First-principles data

| Compound | Space group | System | Method | Remark | top zone-centre optical mode [cm^-1] |
|---|---|---|---|---|---|
| strontium hafnate | #63 | (001) in-plane biaxial strain of -1% | DFT-r2SCAN | without LO-TO splitting | 834 |
| vanadium monoselenide | #194 | - | DFT-PBEsol | not the ground state; without LO-TO splitting | 254 |